crystal & space group & functional & Eg used (HSE06+SOC) [eV] \\
\hline
Ag2ZnSiTe4 & I-4 & r²SCAN's bands fitted to HSE06's (with spin-orbit coupling) & 1.33 \\
sulvanite-type Cu3VTe4 & - & r²SCAN's bands fitted to HSE06's (with spin-orbit coupling) & 1.00 \\
Cu2InAlSe4 & I-4 & r²SCAN's bands fitted to HSE06's (with spin-orbit coupling) & 1.42 \\
MgHgCd2S4 & I-42m & r²SCAN's bands fitted to HSE06's (with spin-orbit coupling) & 2.21 \\